Computed values

When Ta<sub>3</sub>Ir<sub>4</sub>Al<sub>2</sub>Sb<sub>3</sub> (space group P-42m, #111) is calculated with r2SCAN+rVV10, the ρ<sub>calc</sub> is 12.52 g cm⁻³, the decomposition energy (negative if stable) is 58 meV atom⁻¹ and the cohesive energy is 6.54 eV/atom.